Calculated properties

α-cristobalite SiO2 [P43212], (100) surface, 5.0 Å film
functional: DFT-PBEsol
E_vac − E_CBM: 2.87 eV
measured: SiO2 (phase not stated): electron affinity = 0.9 eV

(001) hafnium ditelluride surface [Fd-3m], slab thickness = 11.3 Å
functional: DFT-PBEsol
E_vac − E_CBM: 5.08 eV

(11-20) SnMgCS surface [R3m], slab thickness = 3.8 Å
functional: DFT (LDA)
E_vac − E_CBM: 4.50 eV

GaInSeTe [R3m], freestanding sheet, 1-layer slab
functional: PBE+D3(BJ)
remark: doubtful
E_vac − E_CBM: 4.42 eV